Simulation summary

* lithium gallium sulfide (LiGaS₂) [I4̄2d, tetragonal]: LDA harmonic mean of the directional hole effective masses 0.563 m_e
* PtRh [Pm3̄m, cubic]: r2SCAN average volume per atom 14.8 Å³ per atom
* stannite-type CoCu₂GeSe₄: HSE06 total magnetic moment per atom 0.00 Bohr magnetons per atom
* SrCaTi2N4 [P4mm]: r2SCAN (remark: doubtful) electron effective mass 0.31 m_e
* Ni₅Ge [C2/m, monoclinic]: HSE06 theoretical VBM–CBM gap 0.00 eV
* NaYSTe [R3m, rhombohedral]: HSE06 formation energy from the elements -1.72 eV/atom
* LiCa2AgBr6 [R3]: HSE06 theoretical Eg^dir 4.617 eV
* Sr2SSe [P4/mmm]: PBEsol average volume per atom 28.3 Å³ per atom